{"compound": "praseodymium oxyselenide (01-11)/Ba3P4(010)", "method": "r²SCAN+rVV10 with HSE06 band edges", "remark": "4f levels left out", "Ev(Pr2O2Se) - Ev(Ba3P4) [eV]": -1.08, "Ec(Pr2O2Se) - Ec(Ba3P4) [eV]": 0.85}